Computed values

crystal; space group; system; method; remark; result
clean β-Si3N4(0001) surface; -; band of the symmetric C-H stretch of CH3 bonded to N (3 modes per cell) at the reacting site after the step Hf(NEtMe)4 → Hf(NEtMe)3* + NEtMe*, 1.5 nm² cell; GGA-PBEsol; "not checked against measurements; the product may have lower forms; rough, from few k-points"; infrared intensity (per cell, summed over both in-plane directions) 76 km/mol
diamond cubic Si; Fd-3m; interstitial Ge, net spin 0 μB at charge 0 and 1 μB at charge -1; r²SCAN; "one charge would lose its carrier to a band; such values missed their lab check"; emission width at 0 K (hole capture at charge -1) 0.07 eV
Cu; Fm-3m; free-standing 0.72 nm thick (100) film, 4 atomic layers, with 7.8 Cl atoms/nm² adsorbed in an ordered layer on the top face; RPBE on rescaled r2SCAN geometries; -; density of states at the Fermi level (per atom of the conductor) 0.347 states/(eV atom)
InGaZnO4 in the amorphous phase; -; "Ga atom (neighbours O at 1.81, 1.83 and 1.83 Å; nearest metal Zn at 2.54 Å; 2.81 Å from the defect) with the most spin in its sphere at an O vacancy holding one H (charge 0; as H on metal; the missing O was bonded to 1 Ga and 2 Zn; nearest metals Zn at 1.9 Å, Ga at 1.9 Å, Zn at 2.2 Å, Ga at 2.8 Å and Zn at 2.9 Å)"; HSE06 on r2SCAN geometries; "not checked against measurements; a learned potential made the glass; the structure isn't a minimum in HSE06; this method's Ga and In couplings were 30 to 70% too small in two measured radicals; the isotropic part lacks core polarization; this form is never the stable one in HSE06"; "isotropic ⁶⁹Ga hyperfine coupling 932 MHz; principal ⁶⁹Ga hyperfine value (smallest in size) 861 MHz; principal ⁶⁹Ga hyperfine value (middle in size) 863 MHz; principal ⁶⁹Ga hyperfine value (largest in size) 1073 MHz"